{"formula": "α-cristobalite SiO2(101) with 4.9 single silanols per nm²", "case": "band of the O-H stretch of weakly hydrogen-bonded OH bonded to Si (the lower in wavenumber of 2 such; one mode per cell) at the reacting site before the step O-Hf(C5H5)2Cl* + H2O → O-Hf(C5H5)2(OH)* + HCl (earlier: HfCp2Cl2 binds at O-H and loses Cl as HCl), 1.6 nm² cell", "xc": "r²SCAN+rVV10", "avg. bond length (stretching bonds) [Å]": 0.968, "axial component of the bond's Cartesian interatomic force constant [eV/Å²]": 46.4, "hydrogen-bonded H···Cl separation [Å]": 2.39}